Simulation summary

We ran PET-OMAD-S (machine-learned potential) on hcp Hf (+1.5% biaxial strain in the (10-10) plane) and found that its E(ε) − E(0) is 5.002 meV per atom and its ⟨σ∥⟩ (tension positive) is 2.266 GPa. We ran DFT (PBE) on a sheet of Tl2ClI (+6% biaxial strain in its plane) and found that its E(ε) − E(0) is 24.83 meV per atom and its mean in-plane 2D stress (positive = tensile) is 0.936 N/m.